{"compound": "low-density a-InGaZnO4 model with ρ = 5.53 g·cm⁻³", "system": "Zn atom (bonded to 4 O at 1.89 to 2.16 Å), non-defective cell, melt-quench realization 4", "method": "LAK on r2SCAN geometries", "remark": "such values missed their lab check; a learned potential made the glass", "⁶⁷Zn quadrupolar coupling constant C_Q [MHz]": 39.8}